Compound & Space group & System & Theory & Remark & Result \\
\hline
La₄GeSb & P2₁/m & - & HSE06 hybrid DFT & - & density of states within about 0.4 eV of the Fermi energy 0.875 states/eV per atom \\
ScGe₂ & C2/c & Al_{Ge} (site 2 of 3), 1-in-32 replacement & DFT-LDA & - & density of states within about 0.4 eV of the Fermi energy 0.426 states/eV per atom \\
TiMoPd6 & Pmm2 & - & DFT (PBEsol) & - & density of states within about 0.4 eV of the Fermi energy 0.670 states/eV per atom \\
Heusler FeCo₂Ge & - & Pt_{Ge}, 1-in-8 replacement & DFT (PBEsol) & - & density of states within about 0.4 eV of the Fermi energy 0.923 states/eV per atom; near-EF spin polarization -55.58 %; total magnetic moment per cell 42.63 μB; maximum atom-resolved spin moment 2.832 μB \\
Mg₃Y₃Ir₂Zn & P31m & - & r2SCAN meta-GGA & - & density of states within about 0.4 eV of the Fermi energy 0.610 states/eV per atom \\
B2 RhIn & - & Mg_{In}, 1-in-16 replacement & r2SCAN meta-GGA & - & density of states within about 0.4 eV of the Fermi energy 0.438 states/eV per atom \\
Cu₆BiSbTe₈ & Amm2 & - & BLYP & - & density of states within about 0.4 eV of the Fermi energy 0.473 states/eV per atom \\
MnNi₂Al₃ & P4/mmm & Tl_{Al} (13-fold site), 1-in-12 replacement & HSE06 hybrid DFT & - & density of states within about 0.4 eV of the Fermi energy 0.339 states/eV per atom; near-EF spin polarization -11.18 %; total magnetic moment per cell 13.51 μB; maximum atom-resolved spin moment 3.886 μB \\
Nb₂CrPt₉ & P4/mmm & V_{Nb} (q = 0), 24-atom simulation cell & DFT (PBEsol) & - & density of states within about 0.4 eV of the Fermi energy 0.809 states/eV per atom; near-EF spin polarization 37.74 %; total magnetic moment per cell 6.059 μB; maximum atom-resolved spin moment 3.147 μB \\
Hf₃Nb₄C₂N₅ & Cm & V_{N} (q = 0) (site 3 of 5), 42-atom simulation cell & rev-vdW-DF2 & - & density of states within about 0.4 eV of the Fermi energy 0.339 states/eV per atom \\
Pd₂NiAu & P4/mmm & Ag_{Au}, 12.5% Ag doping & r2SCAN-L & - & density of states within about 0.4 eV of the Fermi energy 0.900 states/eV per atom; near-EF spin polarization -56.74 %; total magnetic moment per cell 10.73 μB; maximum atom-resolved spin moment 0.936 μB \\
V2Cr3 & I4/mmm & Sn substituting for V, 1 in 10 & DFT-LDA & - & density of states within about 0.4 eV of the Fermi energy 0.905 states/eV per atom \\
Ba₄ZnAl & P4/mmm & Al_{Zn} (q = 0), 24-atom simulation cell & optB88-vdW & - & density of states within about 0.4 eV of the Fermi energy 0.946 states/eV per atom \\
La₂Pt₄GeSi₃ & P4̄m2 & - & r2SCAN+SOC & - & density of states within about 0.4 eV of the Fermi energy 0.469 states/eV per atom \\
HfPt₉Zn₂ & P4/mmm & Bᵢ (q = 0), 24-atom simulation cell & DFT (PBEsol) & - & density of states within about 0.4 eV of the Fermi energy 0.515 states/eV per atom \\
LaPdGeN & P4/nmm & O_{N}, 1-in-8 replacement & rMS-RPBEl & - & density of states within about 0.4 eV of the Fermi energy 0.380 states/eV per atom \\
VMo6 & R-3m & - & HSE12s & - & density of states within about 0.4 eV of the Fermi energy 0.419 states/eV per atom \\
HfTaSe₂Te₂ & P1̄ & - & rVV10 & doubtful: it relaxed to a cell whose proportions differ from the given one's by over 8% & density of states within about 0.4 eV of the Fermi energy 0.500 states/eV per atom \\
Ta₂CoAl₃ & R3̄m & W_{Ta}, 1-in-8 replacement & DFT (PBEsol) & - & density of states within about 0.4 eV of the Fermi energy 0.708 states/eV per atom \\
LaNi₃GaB & P3̄1m & V_{Ga} (q = 0), 36-atom simulation cell & DFT (PBEsol) & - & density of states within about 0.4 eV of the Fermi energy 0.574 states/eV per atom \\
Nb₅Ru₃ & P4/mmm & V_{Ru} (q = 0) (site 2 of 2), 32-atom simulation cell & HISS & - & density of states within about 0.4 eV of the Fermi energy 0.608 states/eV per atom \\
Fe₆Co₃PtNi₂ & P4/mmm & Pd_{Ni}, 25% Pd doping & DFT (PBEsol) & - & density of states within about 0.4 eV of the Fermi energy 0.956 states/eV per atom; near-EF spin polarization -52.12 %; total magnetic moment per cell 45.07 μB; maximum atom-resolved spin moment 2.779 μB \\
LaPo & Fm3̄m & - & AM05+SOC & - & density of states within about 0.4 eV of the Fermi energy 0.804 states/eV per atom \\
Pd14BiPbAs4 & Cmmm & - & MS-B86bl & - & density of states within about 0.4 eV of the Fermi energy 0.438 states/eV per atom \\
RhZnSb & F4̄3m & - & HSE06 hybrid DFT & - & density of states within about 0.4 eV of the Fermi energy 0.438 states/eV per atom \\
Y₂Ir₃GaSi₄ & P4̄m2 & - & r2SCAN meta-GGA & - & density of states within about 0.4 eV of the Fermi energy 0.442 states/eV per atom \\
PtNi₂Cu₃Al₆ & P4mm & Co_{Ni} (site 1 of 2), 1-in-8 replacement & HSE06 hybrid DFT & - & density of states within about 0.4 eV of the Fermi energy 0.205 states/eV per atom \\
Ru2CoAgAl4 & R-3m & - & r2SCAN-L & - & density of states within about 0.4 eV of the Fermi energy 0.418 states/eV per atom \\
AlB2-type MgB₂ & - & Co_{Mg}, 1-in-8 replacement & r2SCAN+rVV10 & - & density of states within about 0.4 eV of the Fermi energy 0.220 states/eV per atom \\
Ca₄AuAg₂ & R3̄m & Cu_{Ag}, 1-in-8 replacement & HSE12s & - & density of states within about 0.4 eV of the Fermi energy 0.595 states/eV per atom \\
Cu2FeSnS4 & P-42m & - & N12 & - & density of states within about 0.4 eV of the Fermi energy 0.402 states/eV per atom; near-EF spin polarization -45.84 %; maximum atom-resolved spin moment 3.057 μB \\
Mn₃Pt₅ & P2/m & Hᵢ (q = 0), 32-atom simulation cell & DFT (PBEsol) & - & density of states within about 0.4 eV of the Fermi energy 0.636 states/eV per atom; total magnetic moment per cell 0.088 μB; maximum atom-resolved spin moment 3.618 μB \\